Calculated properties

With r²SCAN+D3(BJ), we obtain for HfTaSi2O8 (space group C2/m) (-1.5% biaxial strain in the (100) plane) a volume per atom of 12.0 Å^3/atom.
With PBE, we obtain for Ga2NP (space group P3m1) an E_f of -0.20 eV per atom.